## In3GaSe3S (space group P3m1), I at the Se position (I_Se) (site 1 of 3), 1 in 12
HSE06 results
calculated widest gap near the Fermi level: 1.159 eV
calculated gap between filled and empty levels: 0.000 eV

## AuAg3Cu8Sn4 (space group Cm)
PBE results
lattice constant a: 11.60 Å
lattice constant b: 8.903 Å
lattice constant c: 5.818 Å